monoclinic Ba7SnW16O48 (space group Cm, #8) was studied in r2SCAN, where its density equals 7.31 g/cm³, its energy above competing phases equals 77 meV/atom and its cohesive energy equals 6.38 eV/atom. orthorhombic SnO (tin(II) oxide) (space group Cmce, #64) was studied in vdW-DF3-opt2, where its density equals 6.23 g/cm³ and its energy above competing phases equals 121 meV/atom. In the lab, SnO (cubic or tetragonal) shows a density of 6.446 g/cm³. Within r2SCAN, A-site-ordered perovskite YCu3Mn4O12 (space group Im-3) is found to have a density of 6.07 g/cm³, an energy above competing phases of 5 meV/atom, a cohesive energy of 5.06 eV/atom and a states at Fermi level of 0.20 per eV per atom. LiSnTe2 (space group R-3m) was studied in r2SCAN, where its density equals 5.70 g/cm³, its energy above competing phases equals 23 meV/atom, its cohesive energy equals 2.89 eV/atom and its states at Fermi level equals 0.30 per eV per atom. Within r²SCAN+rVV10, monoclinic Ag2CdSiS4 (space group Pc, #7) is found to have a density of 4.58 g/cm³, an energy above competing phases of -10 meV/atom and a cohesive energy of 3.65 eV/atom. Within r2SCAN, trigonal Zn35MnO36 (space group P3m1, #156) is found to have a density of 5.68 g/cm³, an energy above competing phases of 2 meV/atom and a cohesive energy of 3.82 eV/atom. Within r²SCAN+U, Co36O37 (space group P3m1) is found to have a density of 5.17 g/cm³. Within r²SCAN+rVV10, tetragonal ordered Mg1.5Hg0.5Ag (space group P4/mmm, #123) is found to have a density of 7.31 g/cm³, an energy above competing phases of 1 meV/atom, a cohesive energy of 2.30 eV/atom and a states at Fermi level of 0.26 per eV per atom. Within r2SCAN, orthorhombic Mn3Ru13 (space group Amm2, #38) is found to have a density of 11.32 g/cm³, an energy above competing phases of 100 meV/atom, a cohesive energy of 5.67 eV/atom and a states at Fermi level of 0.90 per eV per atom. monoclinic BiS2 (bismuth disulfide) (space group C2/m, #12) was studied in r²SCAN+rVV10, where its density equals 6.29 g/cm³, its energy above competing phases equals 11 meV/atom and its cohesive energy equals 3.27 eV/atom. LiBiGe3Te5 (space group R3m) was studied in r²SCAN+rVV10, where its density equals 6.37 g/cm³, its energy above competing phases equals 41 meV/atom and its cohesive energy equals 3.12 eV/atom. Within r2SCAN, monoclinic GaRuO4 (space group P21/c, #14) is found to have a density of 6.29 g/cm³, an energy above competing phases of 5 meV/atom and a cohesive energy of 4.88 eV/atom. Within r²SCAN+rVV10, tetragonal Pd2AuBi (space group P4/mmm, #123) is found to have a density of 14.18 g/cm³, an energy above competing phases of 101 meV/atom, a cohesive energy of 3.90 eV/atom and a states at Fermi level of 0.69 per eV per atom. Within r2SCAN, monoclinic Sc3Zr2N4 (space group C2/m, #12) is found to have a density of 5.27 g/cm³, an energy above competing phases of 65 meV/atom, a cohesive energy of 6.60 eV/atom and a states at Fermi level of 0.29 per eV per atom. orthorhombic InHf6N4 (space group Cmcm, #63) was studied in r2SCAN, where its density equals 13.15 g/cm³, its energy above competing phases equals 120 meV/atom, its cohesive energy equals 6.80 eV/atom and its states at Fermi level equals 0.39 per eV per atom. triclinic Mg4VN4 (space group P-1, #2) was studied in r²SCAN+rVV10, where its density equals 3.30 g/cm³, its energy above competing phases equals 53 meV/atom and its cohesive energy equals 4.53 eV/atom. Within r²SCAN+rVV10, orthorhombic CaIrSn (space group Pnma, #62) is found to have a density of 9.05 g/cm³, an energy above competing phases of -3 meV/atom, a cohesive energy of 5.06 eV/atom and a states at Fermi level of 0.51 per eV per atom. Si32C32O (space group Cm) (no spin) was studied in r2SCAN, where its density equals 3.21 g/cm³ and its cohesive energy equals 6.36 eV/atom. Within r2SCAN, cubic CsNbN2 (space group Fd-3m, #227) is found to have a density of 4.79 g/cm³, an energy above competing phases of 9 meV/atom and a cohesive energy of 5.18 eV/atom. monoclinic MgIrO4 (space group P21/c, #14) was studied in r2SCAN, where its density equals 7.18 g/cm³, its energy above competing phases equals 53 meV/atom, its cohesive energy equals 4.82 eV/atom and its states at Fermi level equals 0.10 per eV per atom. tetragonal Cs4TlI5 (space group I4, #79) was studied in r²SCAN+rVV10, where its density equals 4.24 g/cm³, its energy above competing phases equals 46 meV/atom and its cohesive energy equals 2.80 eV/atom. Within r2SCAN, hexagonal LiMgIn (space group P63/mmc, #194) is found to have a density of 3.99 g/cm³, an energy above competing phases of 19 meV/atom, a cohesive energy of 2.15 eV/atom and a states at Fermi level of 0.31 per eV per atom. monoclinic YBiS3 (space group P21/m, #11) was studied in r²SCAN+rVV10, where its density equals 4.87 g/cm³, its energy above competing phases equals 60 meV/atom and its cohesive energy equals 4.60 eV/atom. YTiP (space group P4/nmm) was studied in r²SCAN+rVV10, where its density equals 4.95 g/cm³, its energy above competing phases equals 7 meV/atom, its cohesive energy equals 5.52 eV/atom and its states at Fermi level equals 0.53 per eV per atom. Within vdW-DF3-opt2, InSb2Te4 (space group R-3m) is found to have a density of 6.51 g/cm³, an energy above competing phases of 14 meV/atom and a states at Fermi level of 0.56 per eV per atom. Be3As2 (space group Ia-3) (no spin) was studied in r²SCAN+rVV10, where its density equals 3.97 g/cm³ and its cohesive energy equals 3.70 eV/atom. Within r²SCAN+rVV10, argyrodite-type Ag8TiS6 is found to have a density of 6.22 g/cm³, an energy above competing phases of 6 meV/atom and a cohesive energy of 3.63 eV/atom. TlNd5Se4 (space group I4/m) was studied in r²SCAN+rVV10, where its density equals 7.46 g/cm³, its energy above competing phases equals 3 meV/atom and its states at Fermi level equals 0.36 per eV per atom. CeCo2Si2 (space group I4/mmm) was studied in r2SCAN, where its density equals 6.84 g/cm³, its energy above competing phases equals -75 meV/atom, its cohesive energy equals 5.25 eV/atom and its states at Fermi level equals 0.87 per eV per atom. trigonal ErAl2Ge2 (space group P-3m1, #164) was studied in r2SCAN, where its density equals 6.00 g/cm³, its energy above competing phases equals -12 meV/atom and its states at Fermi level equals 0.27 per eV per atom. Measurements on it find a density of 6.032 g/cm³ (Al2CaSi2 type, X-ray density, powder XRD Rietveld). Within r²SCAN+rVV10, monoclinic Bi8Ge7MoTe20 (space group Cm, #8) is found to have a density of 7.19 g/cm³, an energy above competing phases of 81 meV/atom, a cohesive energy of 3.04 eV/atom and a states at Fermi level of 0.30 per eV per atom. Within r2SCAN, rhombohedral BaCO3 (barium carbonate) (space group R3m, #160) is found to have a density of 4.37 g/cm³, an energy above competing phases of 21 meV/atom and a cohesive energy of 6.04 eV/atom. Experimentally, BaCO3 (Pnma) has a density of 4.3 g/cm³ (synthetic).